Simulation summary

We ran scalar-relativistic r2SCAN on an isolated pair of neutral B and Pb atoms (lowest electronic state found, positive if the Pb end is positive) and found that its dipole moment (1.8 Å apart) is 1.11 D and its dipole moment (2 Å apart) is 1.43 D.
When SiI2CH3(ads) → CH3(ads) + SiI2(ads) on TiSi(210) (Si termination, cell axes b < c < a) is calculated with rev-vdW-DF2 (remark: further bonds break past the saddle), the C-Si distance in the transition state (breaking bond) is 2.23 Å, the magnitude of the transition state's imaginary frequency (rigid slab) is 246 cm-1, the net Bader charge on the adsorbate in the transition state is -0.97 e and the zero-point correction to the forward barrier is -0.08 eV.
We ran r2SCAN+rVV10 on wurtzite-type AlN with magnesium substituted on 4.17% and germanium on 4.17% of the cation sites (cell and ions relaxed to zero stress, single Al44Mg2Ge2N48 SQS cell) and found that its mean Bader charge of Al is 2.50 e, its mean Bader charge of Mg is 1.69 e, its mean Bader charge of Ge is 2.07 e and its mean Bader charge of N is -2.45 e.
When interstitial C in GeAsSe (space group Pnna) is calculated with r2SCAN+rVV10, the distance from the C atom to its nearest neighbour, As (charge +1) is 1.99 Å, the distance from the C atom to its nearest neighbour, Ge (charge 0) is 2.00 Å, the distance from the C atom to its nearest neighbour, Ge (charge -1) is 2.01 Å and the distance from the C atom to its nearest neighbour, Ge (charge -2) is 2.00 Å.
We ran r2SCAN+rVV10 on wurtzite AlN alloyed with Y at 8.33% of the cation sites ((0001) film, in-plane biaxial strain +1%, a single quasi-random Al44Y4N48 configuration) and found that its volume per cation site is 22.07 Å³, its c/a ratio is 1.559, its mean internal parameter u is 0.3879 and its mean in-plane stress (positive if tensile) is 4.0 GPa.
When SiH3(NMe2) adsorbed on TiN(111), with a full layer of O in the places of the next N (adsorbed without dissociation, 1.08/nm²) is calculated with r2SCAN+rVV10 (remark: an idealized termination; a bond of the surface opens), the net Bader charge on the adsorbate is 0.20 e and the work function change on adsorption is -2.22 eV.
We ran HSE06+rVV10 on r2SCAN+rVV10 geometries on one Na atom on suspended single-layer 1H-MoS2 with two vertically aligned S vacancies, one per face (remark: the same calculation in r2SCAN+rVV10 missed its lab check) and found that its binding energy (at its deepest site, against the free atom, positive if bound) is 2.55 eV, its energy relative to the free atom (at the transition state for passing through) is 3.42 eV, its energy relative to an adatom on the pristine sheet (at its deepest site) is -1.09 eV and its energy relative to an adatom on the pristine sheet (at the transition state for passing through) is 4.88 eV.
We ran harmonic transition-state theory on RPBE//rev-vdW-DF2 on the surface reaction CH2NH_ads → CH2_ads + NH_ads at the Al/Co-terminated (110) surface of CoAl and found that its log10 of the forward rate constant in s⁻¹ (200 °C) is 1.8, its log10 of the forward rate constant in s⁻¹ (300 °C) is 3.8, its log10 of the forward rate constant in s⁻¹ (400 °C) is 5.2, its log10 of the backward rate constant in s⁻¹ (300 °C, per site at unit coverages) is 1.5 and its log10 of the reaction probability per collision from the gas (300 °C) is -4.7.
We ran HSE06 on r2SCAN geometries on a Zn atom (bonded to 4 O at 1.91 to 2.12 Å) in a-In–Ga–Zn–O with cation ratio In:Ga:Zn = 1:3:6 (defect-free quenched configuration #3) (remark: such values missed their lab check; a learned potential made the glass) and found that its quadrupole coupling C_Q of ⁶⁷Zn is 33.7 MHz.
When a C atom (in CH3; bonded to 3 H, and to Si of the surface; one of 3 alike) of reacted GaMe3 (split into Ga (on N) and 3 × CH3 (on Si)) on bare β-Si3N4(0001) (coverage 0.67 per nm²) is calculated with PBEsol ΔSCF on r2SCAN+rVV10 geometries (remark: its lab check passed, but had no case like this; the surface is metastable, as it has a lower form; other products may be lower), the core-level C 1s binding energy (from the vacuum level of the adsorbate-free surface, calibrated to one measured line) is 289.49 eV.
When a Na substitutional on Hf (NaHf) in monoclinic hafnium oxide (space group P2_1/c) (total magnetic moment 3 μB for q = +2 and 2 μB for q = +1) is calculated with DFT-HSE06 (remark: the spin is unsure; the same atoms are lower as another defect; the host also self-traps holes; from an extrapolated curve; such barriers missed their lab check, and real ones can be far lower), the Marcus capture barrier (hole capture at charge +1) is 0.15 eV.
When Pd on Mo's site in free-standing monolayer 2H-MoS2 is calculated with rev-vdW-DF2 (remark: not checked against measurements), the formation energy when neutral (from fcc Pd and bcc Mo) is 5.13 eV.
We ran r2SCAN+rVV10 on the band of the Al-N stretch of NH2 bonded to Al (mixed with the rock of NH2 bonded to Al; motion of the slab's own bonds; the higher in wavenumber of 2 such; one mode per cell) at the reacting site before the step N-H* + Hf(NMe2)4 → N-Hf(NMe2)3* + HNMe2 on (NH2 + H)/AlN(10-10) at full coverage (one NH2 atop each surface Al, one H atop each surface N) (simulation cell of 0.9 nm²) and found that its mean length of the stretching bonds is 1.829 Å, its Cartesian force constant between the bond's two atoms (along the bond) is 15.4 eV/Å² and its share of the named motion in the band is 35 %.
We ran DFT-r2SCAN on a stack of HfO2 on GaN(0001) (HfO2/N-polar GaN (000-1) interface, interface 2) (remark: one small model of the interface; the same calculation in HSE06 missed its lab check) and found that its valence band offset (VBM of GaN less that of amorphous HfO2) is 0.50 eV and its conduction band offset (CBM of amorphous HfO2 less that of GaN) is 1.58 eV.
We ran optB88-vdW//rev-vdW-DF2 on Ni(111) with adsorbed CH3CH2OH (remark: the same calculation in rev-vdW-DF2 missed its lab check on binding energies) and found that its harmonic free energy of adsorption at 10 Pa (200 °C) is 0.47 eV, its harmonic free energy of adsorption at 10 Pa (300 °C) is 0.71 eV and its harmonic free energy of adsorption at 10 Pa (400 °C) is 0.95 eV.
When In impurity in nickel monoaluminide (NiAl) (space group Pm-3m) (rich limits from the elemental reference phases or the onset of spontaneous vacancy formation, neglecting secondary compound phases) is calculated with DFT-r2SCAN (remark: this method missed its lab check; this route is in doubt), the equilibrium activation energy of diffusion by Ni vacancies, from its most stable site (Ni-rich) is 6.36 eV, the equilibrium activation energy of diffusion by Al vacancies, from its most stable site (Ni-rich) is 2.83 eV, the equilibrium activation energy of diffusion by Ni vacancies, from its most stable site (Al-rich) is 3.19 eV and the equilibrium activation energy of diffusion by Al vacancies, from its most stable site (Al-rich) is 3.88 eV.
We ran RPBE + transition-state theory with r2SCAN vibrations on an Al monovacancy (VAl) in ReAl6 (space group Cmcm) (remark: the same calculation in r2SCAN missed its lab check on diffusion in compounds) and found that its log10 of the defect's own diffusion coefficient in cm²/s at 300 °C (along a) is -8.7.
We ran B2GP-PLYP-D3(BJ)//ωB97X-D3(BJ) on the gas-phase ion-pair formation e⁻ + CrO2HEt → CrO2H⁻ + C2H5⁺ + e⁻ (remark: not checked against measurements; the double hybrid and the other functionals disagree) and found that its thermochemical threshold energy at 0 K is 8.82 eV.
When the reaction Cl* + AsH3 → AsH2* + HCl on Si0.5Ge0.5(100)(2×1) at 1 ML Cl coverage (one Cl on each dimer atom) (surface cell area 1.22 nm², p = 10 Pa) is calculated with transition-state theory on HSE06-D3(BJ)//r2SCAN+rVV10 (remark: r2SCAN+rVV10 missed its lab check on sticking probabilities; one random arrangement of the alloy), the log10 of the net rate per site in s⁻¹, ignoring competing reactions (150 °C) is -7.4, the log10 of the net rate per site in s⁻¹, ignoring competing reactions (250 °C) is -5.7, the log10 of the net rate per site in s⁻¹, ignoring competing reactions (350 °C) is -4.6 and the log10 of the net rate per site in s⁻¹, ignoring competing reactions (450 °C) is -3.8.
We ran r2SCAN+rVV10//rev-vdW-DF2 on the reaction of adsorbed Mo(NH3)Cl2 to form adsorbed Mo(HCl)(NH2)Cl at the molybdenum/nitrogen-terminated (001) face of beta-phase Mo2N (remark: this method puts whole depositions too far uphill) and found that its reaction energy (each species adsorbed separately) is 1.49 eV.
When substitutional Ni at the Sc site 4.9 Å below the Al/Sc-terminated Al3Sc(111) surface is calculated with BEEF-vdW on rescaled rev-vdW-DF2 geometries (remark: the same calculation in rev-vdW-DF2 missed its lab check on pure metals), the substitution energy (Ni taken from ferromagnetic solid Ni, Sc returned to solid Sc) is 1.86 eV.
We ran r2SCAN-D4//ωB97X-D3(BJ) on the gas-phase dissociation SO(OH) → SO + OH (remark: not checked against measurements) and found that its bond dissociation energy at 0 K is 2.81 eV.
When OH* → H* + O* on Ni-terminated δ-Ni2Si(100) (b < a < c setting) is calculated with rev-vdW-DF2 (remark: not checked against measurements), the reaction energy (each species adsorbed separately) is 0.12 eV.
We ran transition-state theory on optB88-vdW//r2SCAN+rVV10 on the reaction [C2H3O2]* + MoCl5 → Cl* + [C2H3O2]MoCl4* at a full inhibitor layer of acetic acid (bound by AcOH + OH* → C2H3O2* + H2O; 4.5 per nm²), less one molecule per cell, on monoclinic ZrO2(-111), hydroxylated (4.5 bridging OH per nm²) (surface cell area 1.33 nm², p = 10 Pa) (remark: not checked against measurements; from a constrained structure, not a true saddle; in the adsorbed product the ligand only bridges to the surface; the product can fall back, so it assumes a further step that takes 1 s; the true top may be higher; with estimated vibrations) and found that its log10 of the net rate per site in s⁻¹, ignoring competing reactions (250 °C) is -3.1, its log10 of the net rate per site in s⁻¹, ignoring competing reactions (400 °C) is -5.5 and its log10 of the net rate per site in s⁻¹, ignoring competing reactions (550 °C) is -7.0.